Crystal  Space group  Case  Functional  Remark  Result
ScPt2Sn  P4/mmm  -  LDA  -  lowest zone-centre optic mode frequency (negative when imaginary) 26.32 cm^-1
MoSi  Pm-3m, no. 221  -  HSEsol  without LO-TO splitting  highest phonon wavenumber at q = 0 (without LO–TO splitting) 292 cm^-1
cubic perovskite CsMgCl3  -  under an applied pressure of 4 GPa  r2SCAN  -  total (electronic + ionic) dielectric constant 6.5
YCuIn5  P4/mmm, no. 123  -  PBEsol  -  c33 91.34 GPa; c44 17.45 GPa; Hill-averaged Poisson ratio 0.353; polycrystalline longitudinal sound velocity 3.506 km/s; S-wave velocity of the polycrystalline material 1.673 km/s; Debye temperature ΘD from the average sound velocity 198.4 K
TiAuAl  Immm, no. 71  -  MACE-MPA-0 (machine-learned potential)  -  formation energy per atom -0.45 eV atom⁻¹
ordered Cs0.5Rb0.5PF4  C2, no. 5  -  PBE0  -  theoretical bandgap energy 6.75 eV
ordered Sn0.5Ge1.5C  P3m1, no. 156  under an applied pressure of 2.5 GPa  PBEsol  -  volume per atom 16.4 A^3/atom
LiTa2NbO8  C2  -  PBEsol  doubtful: the cell isn't fully relaxed  formation energy per atom -2.79 eV atom⁻¹